## the gas-phase dissociation RuF2(CO)⁺ → RuF2 + CO⁺
ωB97M-V//ωB97X-D3(BJ) results
remark: not checked against measurements
E_diss at 0 K: 5.83 eV

## rhodium monosilicide [Pnma], randomly distributed Si_Rh substitutional defects, concentration 24% on the rhodium sublattice, 12.0 per 100 sites overall
GGA-PBEsol results
remark: a cell changed shape, which a film might not allow
mass per unit volume: 6.65 g/cm^3
volume change relative to the perfect crystal with the same number of lattice sites (uncertainty at least 0.5 percentage points): 4.4 %